Calculated properties

## substitutional nitrogen (N_O) with additional hydrogen near the a-SiO2/a-InGaZnO4 heterointerface, d_int = 1.1 Å (in a-InGaZnO4, from interface #2)
HISS results
remark: one site in one model; the passivant doesn't stay bonded at the defect; includes a wider rearrangement of the stack; an unsure charge correction; the same calculation in HSE06 missed its lab check
transition level above valence band of amorphous InGaZnO4 (+6/0): 1.96 eV